Computed values

1. reduced-density amorphous InGaZnO4 (ρ = 4.75 g cm⁻³), In atom (bonded to 6 O at 2.08 to 2.64 Å), pristine, quenched model 6: LAK on r2SCAN geometries (remark: such values missed their lab check, which had only other elements; a learned potential made the glass; the sign means little, as η is near 1) ¹¹⁵In NMR quadrupolar coupling parameter C_Q -210 MHz
2. clean Ru(0001) surface, reaction SiMe3(NMe2) → C5H14NSi* + H* (by C-H scission; SiMe3(NMe2) = (dimethylamino)trimethylsilane), cell footprint 1.01 nm²: r2SCAN+rVV10 C–H separation at the saddle point for the bond that breaks 1.45 Å, lower bound on ν_imag of the transition state 879 1/cm, zero-point vibrational energy (ZPVE) correction to the transition-state energy vs separated reactants -0.15 eV
3. trimethylsilyl-passivated SiO2 (101) surface (α-cristobalite model) with 2.4 ≡Si-O-SiMe3 and 2.4 OH per nm², etch step (*O)Si(CH3)3 + H2O(g) → (*O)Si(CH3)2(OH) + CH4(g) (H2O replacing CH3), simulation cell with a 1.63 nm² cross-section parallel to the surface: r2SCAN+rVV10 Bader charge of the reacting Si at the TS 3.08 e, Bader charge of the reacting C at the TS -0.57 e, Bader charge of the reacting O at the TS -1.38 e, Bader charge of the reacting H at the TS 0.57 e
4. wurtzite aluminum nitride, Zn_Al–V_N pair, most stable configuration of each charge state: r2SCAN meta-GGA (remark: not checked against measurements) relaxation volume ΔV_rel of the 0 charge state 0.7 Å3, dE_f/dε for biaxial strain in the (001) plane, tension positive, q = 0 1 meV/%, strain derivative of the defect formation energy for uniaxial stress along [100] (tensile strain positive), charge state 0, minimum over defect orientations -10 meV/%, strain sensitivity of the defect formation energy under [100] uniaxial tensile stress, signed maximum over orientations (q = 0) 5 meV/%
5. titanium silicon carbide [P63/mmc, no. 194], Al_C defect: r2SCAN meta-GGA (remark: not checked against measurements) dissolution energy of Al with bulk Al and diamond as reference states 5.88 eV
6. gas-phase reaction Ge(NEt2)4 → GeH(NEt2)3 + EtN=CHMe: PBE0-D3(BJ) (remark: not checked against measurements) single-step barrier height in enthalpy at 298 K 280.1 kJ/mol, entropy change from reactants to transition state at 298 K and 1 bar, one step -6 J/(mol K)
7. aqueous-phase deprotonation [Sn(NH3)(H2O)5]²⁺ → [Sn(NH3)(OH)(H2O)2]⁺ + H⁺ + 2 H2O: r2SCAN-D4/SMD//B3LYP-D4 with 12 explicit outer waters (remark: the same calculation in ωB97M-V/SMD missed its lab check; the method's mean absolute error on like measurements is 2.6 log units) acidity constant pK_a at 25 °C -1.3
8. gaseous AlMe2(OH2), name: aquadimethylaluminium: binary-encounter-Bethe (BEB) theory on Hartree-Fock orbitals with an ωB97M-V threshold (remark: not checked against measurements) total electron ionization cross section at 50 eV 12.2 Å², total electron ionization cross section at 70 eV 12.4 Å², total electron ionization cross section at 100 eV 11.8 Å², total electron ionization cross section at 200 eV 9.01 Å², total electron ionization cross section at 500 eV 5.17 Å², total electron ionization cross section at 1000 eV 3.11 Å²